Calculations on H2O adsorbed on a full inhibitor layer of methanesulfonic acid (bound by MeSO3H + OH* → CH3SO3* + H2O; 4.2 per nm²) on amorphous HfO2 with 6.7 OH per nm² (1.19 nm² cell) with r²SCAN+rVV10 (remark: one patch of a glass that a learned potential made) yield a closest approach of the molecule's O to any surface Hf atom of 2.28 angstrom, a closest approach of the molecule's H to any surface O atom of 1.87 angstrom and a q_Bader of the adsorbed molecule of 0.01 e.